DD-RSH-CAM predicts that Mo-site Sc in 3R-molybdenum disulfide in R3m, no. 160 (remark: less sure for a partly filled d or f shell; this method missed its lab check) has a (-/2-) level relative to the valence band maximum of 0.72 eV and a (-/2-) level's depth below the conduction band minimum of 0.61 eV.

hybrid DFT (HSE06) gives Sr on Zr's site in monoclinic ZrO2 in P21/c (net spin 2 μB at charge +2 and 1 μB at charge +1, in a metastable form at charge +1) (remark: the same atoms are lower as another defect; the host itself traps this carrier about as well) a (2+/+) level relative to the valence band maximum of 0.40 eV and a (2+/+) level's depth below the conduction band minimum of 4.89 eV.